When V₃Zn₆Al₂Ga (C2/m) is calculated with DFT-r2SCAN, the density of states within about 0.4 eV of the Fermi energy is 0.332 states/eV per atom. When Mn₂ZnGaGe₂ (Cmcm) is calculated with DFT-HSE06, the density of states within about 0.4 eV of the Fermi energy is 0.254 states/eV per atom, the spin polarization around the Fermi energy is -3.16 % and the maximum local spin moment is 4.220 Bohr magnetons. When Co2PtNiAlSi (I212121) (-1.5% biaxial strain in the (100) plane) is calculated with DFT-r2SCAN, the density of states within about 0.4 eV of the Fermi energy is 0.817 states/eV per atom, the energy relative to the unstrained structure is 5.289 meV/atom and the average in-plane stress (σxx + σyy)/2 (tensile > 0) is -4.268 GPa. We ran DFT-PBEsol on Mg₂HfZr₃In₆ (I4mm) (at 4.5 GPa) and found that its density of states within about 0.4 eV of the Fermi energy is 0.528 states/eV per atom. When Mo3Ir (Pm-3n) is calculated with HSEsol, the density of states within about 0.4 eV of the Fermi energy is 0.840 states/eV per atom. When VCuAl (P4/nmm) is calculated with DFT (LDA), the density of states within about 0.4 eV of the Fermi energy is 0.594 states/eV per atom. We ran r2SCAN+SOC on Cu₃AuSb₈ (C2/m) and found that its density of states within about 0.4 eV of the Fermi energy is 0.428 states/eV per atom and its alloy formation enthalpy from the Pnnm parent compounds CuSb₂ and AuSb₂ is -2.646 meV/atom. We ran HSE06+D3(BJ) on Mo₃HfS₇Te (P3m1) and found that its density of states within about 0.4 eV of the Fermi energy is 0.099 states/eV per atom, its Hill-averaged shear modulus GH is 40.08 GPa, its Young's modulus (Voigt–Reuss–Hill average) is 100.2 GPa, its c11 is 205.6 GPa, its c12 is 74.68 GPa and its c13 is 11.24 GPa. We ran DFT (LDA) on Cd₂Y₆Ga₃Si (I4mm) and found that its density of states within about 0.4 eV of the Fermi energy is 0.578 states/eV per atom. We ran HSE06+D3(BJ) on ZrNb2ReS8 (P3m1) and found that its density of states within about 0.4 eV of the Fermi energy is 0.309 states/eV per atom, its spin polarization around the Fermi energy is -33.91 % and its maximum local spin moment is 0.528 Bohr magnetons. We ran DFT-PBEsol on W3GeO8 (Immm) and found that its density of states within about 0.4 eV of the Fermi energy is 0.342 states/eV per atom, its Hill-averaged shear modulus GH is 101.2 GPa, its Young's modulus (Voigt–Reuss–Hill average) is 268.8 GPa, its maximum phonon frequency at Γ (simulation cell) is 798.4 cm-1, its Poisson's ratio (Hill) is 0.328 and its speed of sound (longitudinal, polycrystalline) is 6.379 km s⁻¹. We ran rVV10 on Au3PO4 (P-3m1) and found that its density of states within about 0.4 eV of the Fermi energy is 0.538 states/eV per atom.